Calculated properties

Zr2WMoS8 (P3m1) (at 1 GPa) was studied in PBE+D3(BJ) (remark: doubtful), where its mean density of states in a window of roughly ±0.4 eV centred on EF equals 0.160 states/eV per atom. Rh2Sn (No. 62) (+2% uniaxial strain along [010], other dimensions held) was studied in r2SCAN meta-GGA, where its mean density of states in a window of roughly ±0.4 eV centred on EF equals 0.733 states/eV per atom, its E(ε) − E(0) equals 4.424 meV/atom and its uniaxial tensile stress (negative in compression) equals 4.745 GPa. IrCo (No. 166) (-2.4% uniaxial strain along [0001]) was studied in DFT (PBEsol), where its mean density of states in a window of roughly ±0.4 eV centred on EF equals 1.218 states/eV per atom, its maximum spin magnetic moment on a single atom equals 1.567 μB, its E(ε) − E(0) equals 12.86 meV/atom and its uniaxial tensile stress (negative in compression) equals -13.28 GPa. Sn2SSe3 (No. 164) (on the lattice of Mo2SSe3) was studied in r2SCAN meta-GGA (remark: doubtful), where its mean density of states in a window of roughly ±0.4 eV centred on EF equals 0.553 states/eV per atom. HfNi12Ga3 (P4/mmm) (+1% biaxial strain in the (001) plane) was studied in DFT (PBE) (remark: doubtful), where its mean density of states in a window of roughly ±0.4 eV centred on EF equals 0.772 states/eV per atom. Within DFT-LDA, CaTi4S8 (R-3m) is found to have a mean density of states in a window of roughly ±0.4 eV centred on EF of 0.464 states/eV per atom. CoGa3 (No. 136) (-0.5% uniaxial strain along [001]) was studied in DFT (PBEsol) (remark: doubtful: the average over energy may be far from the value at the Fermi level itself, and can even change the other way), where its mean density of states in a window of roughly ±0.4 eV centred on EF equals 0.339 states/eV per atom. Within DFT (PBEsol), PbSi11 (No. 8) is found to have a mean density of states in a window of roughly ±0.4 eV centred on EF of 0.081 states/eV per atom.